crystal; symmetry; functional; remark; magnetic moment per atom [μ_B/atom]
Ba2Sr2Fe4O11; Cmmm; r²SCAN+U; -; 0.00
KBe13; Fm-3c; r²SCAN+rVV10; -; 0.00
KNa2Bi; Fm-3m; r²SCAN+rVV10; -; 0.00
NiSi2; Fm-3m; GGA-PBE; -; 0.00
TmMg5Tl3; I4mm; r²SCAN; 4f moments left out; 0.03
PdAuF5; P-1; r²SCAN; -; 0.00
Cs2KBiBr6; P-1; r²SCAN+rVV10; -; 0.00
Mo2PtB2; Immm; GGA-PBE; -; 0.00
LuSBr; Pmmn; optB86b-vdW; -; 0.00
TiMoOs2; Fm-3m; r²SCAN; -; 0.00
CaF2; P63/mmc; GGA-PBE; -; 0.00
Sb2Se2S; P21/m; r²SCAN+rVV10; -; 0.00
Gd2BiAuO6; P-1; r²SCAN; -; 0.00
CsAu3S2; R-3m; r²SCAN; -; 0.00
CaWO4; I4_1/amd; r²SCAN; -; 0.00
RbYO2; R-3m; GGA-PBE; -; 0.00
CaNi2Ge2; I4/mmm; GGA-PBEsol; -; 0.00
Eu4Bi2O; I4/mmm; r²SCAN+rVV10; the magnetic order is undecided; 4.00
Zr6AgAu; Pm-3; r²SCAN; -; 0.00
LiAlTe2; P-4m2; r²SCAN+rVV10; -; 0.00
Sillén-type BaBiO2Br; Cmcm; HSEsol; -; 0.00
SrReO3; Imma; r²SCAN; -; 0.00
Mo2NiB2; Immm; GGA-PBE; -; 0.00
BiCdS2Br; C2/m; r²SCAN+rVV10; -; 0.00